DFT results

Co2FeCd [P4/mmm] was studied in MACE-MPA-0 (machine-learned potential), where its G_VRH equals 68.35 GPa, its E_Hill equals 177.1 GPa, its elastic stiffness c11 equals 229.4 GPa, its elastic stiffness c12 equals 105.5 GPa, its elastic stiffness c13 equals 120.5 GPa and its elastic stiffness c33 equals 161.1 GPa.

Within GGA-PBEsol, AlScIn2O6 [No. 187] is found to have a G_VRH of 71.56 GPa, an E_Hill of 189.4 GPa, an elastic stiffness c11 of 274.6 GPa, an elastic stiffness c12 of 161.1 GPa and an elastic stiffness c13 of 115.0 GPa.

AuInSb2 [No. 115] was studied in PET-MAD-S 1.6 (machine-learned potential) (remark: doubtful: it relaxed to a cell whose proportions differ from the given one's by over 8%), where its G_VRH equals 3.20 GPa, its E_Hill equals 9.36 GPa, its elastic stiffness c11 equals 68.55 GPa, its elastic stiffness c12 equals 45.05 GPa, its elastic stiffness c13 equals 45.14 GPa and its elastic stiffness c33 equals 38.71 GPa.

tin nitride (Sn3N4) [No. 159] was studied in PET-MAD-S 1.6 (machine-learned potential), where its G_VRH equals 46.56 GPa, its E_Hill equals 123.5 GPa, its elastic stiffness c11 equals 185.3 GPa, its elastic stiffness c12 equals 90.22 GPa, its elastic stiffness c13 equals 82.97 GPa and its elastic stiffness c33 equals 187.1 GPa. In experiments on Sn3N4 (γ, spinel, Fd-3m), the shear modulus is 64 GPa (nanoindentation).

zinc silicon nitride (ZnSiN2) [No. 156] was studied in PET-OMAD-S (machine-learned potential), where its G_VRH equals 94.20 GPa, its E_Hill equals 241.0 GPa, its elastic stiffness c11 equals 321.1 GPa, its elastic stiffness c12 equals 124.0 GPa, its elastic stiffness c13 equals 90.27 GPa and its elastic stiffness c33 equals 386.7 GPa.

Within GGA-PBE, Cs5Cl4I [No. 123] is found to have a G_VRH of 4.36 GPa, an E_Hill of 11.31 GPa, an elastic stiffness c11 of 16.11 GPa, an elastic stiffness c12 of 6.58 GPa and an elastic stiffness c13 of 3.70 GPa.

Zr2Hf3O10 [No. 139] was studied in MACE-MPA-0 (machine-learned potential), where its G_VRH equals 96.27 GPa, its E_Hill equals 254.8 GPa, its elastic stiffness c11 equals 365.1 GPa, its elastic stiffness c12 equals 270.0 GPa, its elastic stiffness c13 equals 85.65 GPa and its elastic stiffness c33 equals 550.5 GPa.

Within PET-OMAD-S (machine-learned potential), SnCSi [Cm] is found to have a G_VRH of 36.16 GPa and an E_Hill of 97.27 GPa.